Computed values

Compound; Space group; Case; Method; Remark; Lattice thermal conductivity (LTC) with 1 × 10^17 defects/cm^3 at T = 300 K [W/m·K]; Lattice thermal conductivity κ_L (300 K, 1e18 defects/cm³) [W/m·K]; Lattice thermal conductivity (LTC) with 1 × 10^19 defects/cm^3 at T = 300 K [W/m·K]; κ_ph (T = 300 K, N_def = 1 × 10²⁰ cm⁻³) [W/m·K]
3C-CSi; F-43m; iridium atom occupying a silicon lattice site (Ir_Si), charge state +1, free-carrier scattering neglected; HSE06 (partly with r²SCAN force constants) + T-matrix and Boltzmann transport; "the same calculation in r2SCAN missed its lab check on dopants that give free carriers; the defect's scattering is probably a little low; from a small supercell, whose images affect the defect strongly"; 535; 502; 390; 178